Computed values

Compound; Symmetry; System; Functional; Net magnetic moment [μB/atom]
C20H16Br4FeS8Se8; No. 2; -; rVV10; 0.08
Mg2MnN3; No. 2; -3% axial strain along [001] at fixed cross-section; SOGGA11; 0.00
Ni5Ag4; No. 139; keeping the Pd5Ag4 lattice; OFR2; 0.34
Fe8Pt6CoPd; No. 2; at 10 GPa; HSE06; 1.94
IrSi4O10; No. 130; keeping the CoSi4O10 lattice; LDA+U; 0.20
Y2ZnMnO6; C2/m; spins ferromagnetic; r2SCAN; 0.30
CuAl2O4; P-42m; -; PBEsol+D3; 0.14
TiCo2P2; No. 139; -; HSE06; 0.33